Compound & Space group & Theory & Atomic volume [A^3/atom] \\
\hline
Sc$_{3}$Co$_{6}$ZnIn$_{2}$ intermetallic & No. 12 & r²SCAN & 14.1 \\
ordered Ba$_{0.5}$Sr$_{0.5}$CaZnTe$_{3}$ & No. 38 & GGA-PBEsol & 31.1 \\